Task: estimate the DFT-r2SCAN result for ZrGe (space group Pnma) (at 4 GPa).
Answer: V/N 18.3 Å³/atom

Task: estimate the PET-OMAD-S (machine-learned potential) result for AgMg₂BaSi (space group I4mm, no. 107) ((001) biaxial strain, ε = +2%).
Answer: V/N 25.0 Å³/atom

Q: What does DFT-r2SCAN give for SnK₂SeTe (space group P2₁/m, no. 11) (uniaxially strained by +0.75% along [010])?
A: The energy relative to the unstrained structure is 0.217 meV atom⁻¹ and the stress along the uniaxial loading direction (positive for tension) is 0.254 GPa.

Q: What does B1WC give for FeBe₄Si (space group F4̄3m, no. 216)?
A: The computed band gap is 1.60 eV.

Task: estimate the HSE06+D3(BJ) result for C₂H₈IN (space group C2/m, no. 12) (P = 3 GPa).
Answer: computed band gap 5.88 eV

Q: What does DFT-PBEsol give for GaMnInF₆ (space group P312, no. 149) (remark: doubtful)?
A: The computed band gap is 2.16 eV.

Q: What does PET-OMat-S (machine-learned potential) give for Cr3Rh13 (space group Amm2)?
A: The lowest Γ-point phonon frequency excluding acoustic modes (imaginary reported as negative) is 97.47 cm^-1.

Q: What does PET-OMat-S (machine-learned potential) give for Pb₃Ca (space group Pm3̄m, no. 221) ((001) biaxial strain, ε = -1%) (remark: without LO-TO splitting)?
A: The ω_max(Γ) is 144 cm^-1.

Q: What does PBEsol+DMFT give for NbMn₂S₄ (space group C2/m, no. 12)?
A: The max. long-lived d moment (PM state) is 2.720 Bohr magnetons and the instantaneous d-shell moment (maximum over sites) is 3.102 Bohr magnetons.

Q: What does PET-OMat-S (machine-learned potential) give for Mo₂TiSi₃C₆ (space group P3m1, no. 156)?
A: The V/N is 11.8 Å³/atom.

Q: What does DFT-PBEsol give for SnGe₄O₅ (space group C2/m, no. 12)?
A: The crystallographic density Dx is 5.779 g cm⁻³, the mean nearest-neighbour (NN) spacing is 1.962 Å, the a-axis lattice constant is 12.27 Å, the cell length b is 3.038 Å, the lattice constant c is 8.498 Å and the angle β between the conventional lattice vectors a and c is 117.4 degrees.

Q: What does DFT-HSE06 give for LaSH (space group P6̄m2, no. 187) (P = 12 GPa)?
A: The a-axis lattice constant is 3.855 Å, the lattice constant c is 3.773 Å, the crystallographic density Dx is 5.882 g cm⁻³, the mean nearest-neighbour (NN) spacing is 2.456 Å, the minimum first-shell distance around H is 2.226 Å and the distance from H to its farthest first-shell neighbor is 2.226 Å.

Q: What does WC give for Co₂AgTi (space group P4/mmm, no. 123) (remark: doubtful: it includes the strain energy of another functional's geometry)?
A: The heat of formation is -0.01 eV atom⁻¹.

Q: What does DFT-PBEsol give for TiCu₂K₂Se₄ (space group C222, no. 21)?
A: The orientationally averaged effective hole mass (harmonic average) is 0.949 m_0 and the median photon energy of the optical transitions is 4.221 eV.

Task: estimate the PET-MAD-S 1.6 (machine-learned potential) result for Bi₂ZnHf₆ (space group P6̄2m, no. 189) (remark: without LO-TO splitting).
Answer: ω_max(Γ) 252 cm^-1

Q: What does DFT-r2SCAN give for Pb₇SnIr₂ (space group Cm, no. 8) ((001) biaxial strain, ε = +0.5%)?
A: The a-axis lattice constant is 9.455 Å, the cell length b is 9.406 Å, the lattice constant c is 5.970 Å, the crystallographic density Dx is 12.22 g cm⁻³, the mean nearest-neighbour (NN) spacing is 2.842 Å and the minimum first-shell distance around Sn is 2.719 Å.

Task: estimate the DFT-PBEsol result for Nb5Ir (space group C2/m).
Answer: lowest Γ-point phonon frequency excluding acoustic modes (imaginary reported as negative) 115.3 cm^-1

Q: What does SevenNet-0 (machine-learned potential) give for In₅CdLa (space group P4/mmm, no. 123)?
A: The single-crystal elastic constant C44 is 12.45 GPa, the VRH Poisson's ratio is 0.388, the polycrystalline longitudinal sound velocity is 2.642 km/s, the S-wave velocity of the polycrystalline material is 1.130 km/s and the elastic Debye temperature θD is 125.9 K.

Task: estimate the revTPSS result for TaWN2 (space group P-3m1).
Answer: V/N 10.4 Å³/atom

Task: estimate the HSE06+D3 result for C₅FeO₅ (space group C2/c, no. 15) (P = 2 GPa) (remark: doubtful).
Answer: orientationally averaged effective hole mass (harmonic average) 5.296 m_0

Task: estimate the Stillinger-Weber (force field) result for Zn₃Hg₂Se₃Te₂ (space group R3m, no. 160).
Answer: V/N 26.8 Å³/atom

Task: estimate the DFT-PBEsol result for AuSbO₂ (space group R3̄m, no. 166) (in the InSbO₂ lattice).
Answer: D(E) averaged from about 0.2 eV below to about 0.2 eV above EF 1.020 states/eV per atom and average Fermi velocity 3.116 10⁵ m/s

Task: estimate the DFT-r2SCAN result for MgZn3Se4 (space group Cm).
Answer: effective mass of electrons 0.15 m_0

Q: What does DFT-PBEsol give for In₄P₂BiSb (space group Pmm2, no. 25)?
A: The computed band gap is 0.00 eV.